Simulation summary

formula  theory  remark  rate per path of descending the step by a hop (25 °C) [s⁻¹]  rate per path of descending the step by a hop (100 °C) [s⁻¹]  rate per path of descending the step by a hop (250 °C) [s⁻¹]  rate per path of descending the step by a hop (400 °C) [s⁻¹]
a single Rh adatom at an A step (with a square microfacet) of Cu(111)  transition-state theory on RPBE with r2SCAN+rVV10's prefactor  the same calculation in r2SCAN+rVV10 missed its lab check on barriers; the adatom is metastable, as it's lower once it enters or rearranges the surface  0.00089  1.2  4000  370000
single Rh adatom at an A-type step on Rh(111)  transition-state theory on r2SCAN+rVV10 with PBEsol's prefactor  this method missed its lab check on barriers; the slab's magnetism may be an artefact  50  6900  1.9e+06  4.3e+07
lone Ru adatom at an A step (square microfacet) of Ru(0001), with Sb at every third step-edge site  transition-state theory on PBEsol  the same calculation in r2SCAN+rVV10 missed its lab check on barriers; the adatom is metastable, as it's lower once it enters or rearranges the surface; functionals disagree on its spin; the added element's arrangement is assumed  6.5e-06  0.025  300  55000